Computed values

r2SCAN run on HoFeCo intermetallic (Imma, No. 74), (103) surface finished: work function = 3.37 eV
r2SCAN run on CrOScSe2 (Pnma, No. 62) finished: theoretical Kane energy of the transition across the least direct gap = 0.36 eV